[GGA-PBEsol] Ta₃Ge₄Si₂ (C222): volume = 15.3 Å³/atom
[HSE] Sr₂PtAgN (P4/mmm): lowest optical phonon at the zone centre (negative if imaginary) = 44.00 cm⁻¹